Task: estimate the hybrid DFT (HSE06) result for tetragonal Zn₂CeLaAs₂O₂ in No. 99.
Answer: theoretical smallest direct band-gap energy Eg,dir 1.32 eV

Task: estimate the hybrid DFT (HSE06) result for tetragonal CoBeI₄ in No. 82.
Answer: theoretical smallest direct band-gap energy Eg,dir 3.12 eV and theoretical band gap with SOC 2.82 eV

Q: What does r2SCAN+U give for triclinic UIn₂SrBr₈ in No. 2?
A: The theoretical smallest direct band-gap energy Eg,dir is 1.27 eV and the theoretical band gap with SOC is 1.18 eV.

Task: estimate the hybrid DFT (HSE06) result for monoclinic VCaF₅ in No. 15.
Answer: theoretical smallest direct band-gap energy Eg,dir 3.66 eV

Task: estimate the hybrid DFT (HSE06) result for triclinic GaPb₂CsF₈ in No. 2.
Answer: theoretical smallest direct band-gap energy Eg,dir 5.72 eV, theoretical band gap with SOC 5.40 eV and theoretical direct band gap with SOC 5.40 eV

Task: estimate the hybrid DFT (HSE06) result for monoclinic CoYRbCl₆ in No. 5.
Answer: theoretical smallest direct band-gap energy Eg,dir 4.67 eV

Q: What does hybrid DFT (HSE06) give for triclinic C₁₀H₂₀N₂O₃ in No. 1?
A: The theoretical smallest direct band-gap energy Eg,dir is 6.56 eV and the theoretical band gap with SOC is 6.53 eV.

Q: What does hybrid DFT (HSE06) give for monoclinic ditellurium pentoxide in No. 4?
A: The theoretical smallest direct band-gap energy Eg,dir is 3.36 eV, the theoretical band gap with SOC is 3.16 eV and the theoretical direct band gap with SOC is 3.36 eV.

Q: What does hybrid DFT (HSE06) give for tetragonal MgRb₃F₆ in No. 87?
A: The theoretical smallest direct band-gap energy Eg,dir is 0.29 eV.

Task: estimate the hybrid DFT (HSE06) result for NaCuScCl5 in C2/c.
Answer: theoretical smallest direct band-gap energy Eg,dir 3.16 eV and theoretical band gap with SOC 3.14 eV

Task: estimate the hybrid DFT (HSE06) result for triclinic C₁₆H₁₈CuO₁₀ in No. 2.
Answer: theoretical smallest direct band-gap energy Eg,dir 3.94 eV

Q: What does hybrid DFT (HSE06) give for monoclinic thallium iron trichloride in No. 15?
A: The theoretical smallest direct band-gap energy Eg,dir is 3.55 eV and the theoretical band gap with SOC is 3.50 eV.

Q: What does hybrid DFT (HSE06) give for monoclinic ordered BeGeAs₀.₅P₁.₅ in No. 5?
A: The theoretical smallest direct band-gap energy Eg,dir is 1.81 eV and the theoretical band gap with SOC is 1.44 eV.

Task: estimate the hybrid DFT (HSE06) result for (Cl3)(AsF6) in P21/c.
Answer: theoretical smallest direct band-gap energy Eg,dir 3.91 eV and theoretical band gap with SOC 3.91 eV

Q: What does hybrid DFT (HSE06) give for cubic AlZnIrTi in No. 216?
A: The theoretical smallest direct band-gap energy Eg,dir is 1.40 eV, the theoretical band gap with SOC is 0.71 eV and the theoretical direct band gap with SOC is 1.33 eV.

Task: estimate the hybrid DFT (HSE06) result for BaInF5 in P21/c.
Answer: theoretical smallest direct band-gap energy Eg,dir 7.23 eV and theoretical band gap with SOC 7.23 eV

Q: What does hybrid DFT (HSE06) give for triclinic V₃MgO₆ in No. 1?
A: The theoretical smallest direct band-gap energy Eg,dir is 1.96 eV.

Q: What does r2SCAN+rVV10 give for RbTl3Br8 in C2/m?
A: The theoretical smallest direct band-gap energy Eg,dir is 2.06 eV and the theoretical band gap with SOC is 2.01 eV.

Task: estimate the hybrid DFT (HSE06) result for monoclinic C₂₀H₂₂N₂O₁₀S₂Zn in No. 12.
Answer: theoretical smallest direct band-gap energy Eg,dir 3.72 eV and theoretical band gap with SOC 3.62 eV

Q: What does hybrid DFT (HSE06) give for YIrF6 in R-3?
A: The theoretical smallest direct band-gap energy Eg,dir is 4.56 eV, the theoretical band gap with SOC is 4.14 eV and the theoretical direct band gap with SOC is 4.27 eV.

Q: What does hybrid DFT (HSE06) give for monoclinic NpBi₂Cs₃Se₆ in No. 12?
A: The theoretical smallest direct band-gap energy Eg,dir is 2.13 eV.

Q: What does DFT (r2SCAN) give for orthorhombic Lu₃B₅O₁₂ in No. 53?
A: The theoretical smallest direct band-gap energy Eg,dir is 5.94 eV.

Task: estimate the hybrid DFT (HSE06) result for BaCaS2 in R-3m.
Answer: theoretical smallest direct band-gap energy Eg,dir 3.52 eV and theoretical band gap with SOC 3.01 eV

Q: What does hybrid DFT (HSE06) give for monoclinic ZnNa₂O₂ in No. 14?
A: The theoretical smallest direct band-gap energy Eg,dir is 3.12 eV and the theoretical band gap with SOC is 3.12 eV.

Task: estimate the hybrid DFT (HSE06) result for rhombohedral Cr₂Ca₆N₆H in No. 148.
Answer: theoretical smallest direct band-gap energy Eg,dir 1.13 eV

Q: What does hybrid DFT (HSE06) give for Ag9GaS6 in P1?
A: The theoretical smallest direct band-gap energy Eg,dir is 0.91 eV and the theoretical band gap with SOC is 0.87 eV.

Task: estimate the hybrid DFT (HSE06) result for monoclinic VTaO₅ in No. 14.
Answer: theoretical smallest direct band-gap energy Eg,dir 3.62 eV, theoretical band gap with SOC 3.61 eV and theoretical direct band gap with SOC 3.61 eV

Task: estimate the r2SCAN+rVV10 result for C17H16N2S in P-1.
Answer: theoretical smallest direct band-gap energy Eg,dir 1.68 eV

Q: What does hybrid DFT (HSE06) give for CoGaSe3 in Pnma?
A: The theoretical smallest direct band-gap energy Eg,dir is 1.66 eV, the theoretical band gap with SOC is 1.52 eV and the theoretical direct band gap with SOC is 1.52 eV.

Task: estimate the hybrid DFT (HSE06) result for CsLiHgS2 in Cmme.
Answer: theoretical smallest direct band-gap energy Eg,dir 3.73 eV, theoretical band gap with SOC 3.27 eV and theoretical direct band gap with SOC 3.52 eV

Q: What does hybrid DFT (HSE06) give for monoclinic C₁₀H₁₀LiNO₃ in No. 5?
A: The theoretical smallest direct band-gap energy Eg,dir is 2.98 eV and the theoretical band gap with SOC is 2.97 eV.

Q: What does r2SCAN+rVV10 give for monoclinic ordered Sr₀.₅Ca₀.₅Br₂ in No. 10?
A: The theoretical smallest direct band-gap energy Eg,dir is 4.90 eV.